First-principles data

Formula, Symmetry, Method, States at Fermi level with spin-orbit coupling [per eV per atom], Cohesive energy with spin-orbit coupling [eV/atom]
orthorhombic CuCo3Hf4, Pmm2, r2SCAN meta-GGA, 0.66, 5.50
tetragonal Ir2RhTi, P4/mmm, r2SCAN meta-GGA, 0.68, 6.42